DFT results

Q: What does r2SCAN+rVV10 give for BaLaZnTe3 (Pnma, orthorhombic)?
A: The net magnetic moment μ is 0.00 μ_B/atom.

Q: What does r2SCAN+rVV10 give for LiPtIn4 (I4/mcm, tetragonal)?
A: The net magnetic moment μ is 0.00 μ_B/atom.